| compound | symmetry | case | functional | result |
|---|---|---|---|---|
| Ta7Pt | I4/mmm | -0.5% axial strain in the [100] direction | hybrid DFT (HSE06) | electronic DOS in a window of about ±0.2 eV centered on the Fermi energy 0.583 states/eV per atom; energy relative to the unstrained structure 0.243 meV per atom; uniaxial stress (tension positive) -1.009 GPa |
| RhAuSn2 | P-3m1 | - | DFT (PBEsol) | lowest zone-centre optic mode frequency (negative when imaginary) 84.22 cm^-1; basal-plane ρe-ph at room temperature 9.253 μΩ-cm; phonon-limited electrical resistivity ρc at room temperature 22.85 μΩ-cm; λe-ph 0.432; electron MFP at room temperature 9.375 nm |